Simulation summary

H atom transfer from adsorbed CH3OH to the Al-terminated NiAl(100) surface, leaving CH3O* was studied in RPBE//rev-vdW-DF2, where its forward activation barrier from the adsorbed reactant equals 0.31 eV and its E_a,app (from the gas-phase reactant) equals -0.21 eV. Within HSE06 on r²SCAN geometries, an In atom (bonded to 5 O; 2.82 Å from the defect) at interstitial H (charge -1; as a hydroxyl; nearest metals Ga at 2.4 Å, Ga at 2.7 Å, Ga at 2.7 Å, Zn at 2.7 Å and Zn at 2.7 Å) in amorphous In-Ga-Zn-O (In:Ga:Zn = 1:3:2) (remark: such values missed their lab check, which had only other elements; a learned potential made the glass; metals trap two of the electrons, and in HSE06 such forms are almost never as stable as charge +1; includes a lasting rearrangement of the glass) is found to have an indium-115 quadrupolar coupling C_Q of -114 MHz.